One impact of a neutral 5 eV H atom on (100) surface of silicon, initially bare with p(2×2) buckled dimers, after addition of 13.5 fluorine atoms per square nanometer (along the surface normal, aiming point 0.1 Å from the uppermost Si atom, trajectory missing F 0.8 Å above the top by 1.30 Å and F 0.6 Å above the top by 1.50 Å, 0 K slab, at the instant of maximum force on the projectile) was studied in DFT-r2SCAN (remark: not checked against measurements; one trajectory, not a mean), where its potential energy with respect to the substrate at rest and the projectile at infinite separation equals 4.17 eV. One impact of a neutral 25 eV H atom on amorphous Si3N4 bearing fluorine and NH in a rearranged geometry (incident along the surface normal, aim point 0.1 Å from the topmost Si, trajectory 0.69 Å from F (0.6 Å above the top) and 0.10 Å from Si (0.8 Å below the top), T = 0 K, at peak force on the projectile) was studied in PBEsol on r2SCAN geometries (remark: not checked against measurements; one trajectory, not a mean; a learned potential made the glass), where its potential energy with respect to the substrate at rest and the projectile at infinite separation equals 19.23 eV. One impact of a neutral 50 eV Ar atom on Mo(110), with half a layer of O in threefold hollows (2×1) (incident along the normal, on a line that passes 0.97 Å from Mo 0.1 Å below the top and 1.70 Å from Mo at the top, slab at 0 K, at the moment of the greatest force on the projectile) was studied in r2SCAN+rVV10 on r2SCAN geometries (remark: not checked against measurements; one trajectory, not a mean), where its potential energy with respect to the substrate at rest and the projectile at infinite separation equals 24.13 eV. One impact of a neutral 15 eV Ar atom on chlorinated monoclinic HfO2(-111) with 2.3 terminal and 6.9 bridging Cl per nm² (incident along the normal, aimed at a point 0.1 Å from the highest Hf atom, on a line that passes 0.10 Å from Hf at the top and 1.27 Å from O 1.5 Å below the top, slab at 0 K, at the moment of the greatest force on the projectile) was studied in r2SCAN+rVV10 on r2SCAN geometries (remark: not checked against measurements; one trajectory, not a mean), where its potential energy with respect to the substrate at rest and the projectile at infinite separation equals 10.15 eV. Within r2SCAN+rVV10 on r2SCAN geometries, one impact of a neutral 25 eV Kr atom on Cl-terminated Si0.5Ge0.5(100)-(2×1) (one Cl per dimer atom) (normal incidence, aimed 0.1 Å from the highest Si atom, on a line passing 0.64 Å from an Cl 1.9 Å above the top and 0.10 Å from an Si at the top, slab at 0 K, at the moment of greatest force on the projectile) (remark: not checked against measurements; one trajectory, not a mean) is found to have a potential energy with respect to the substrate at rest and the projectile at infinite separation of 8.21 eV.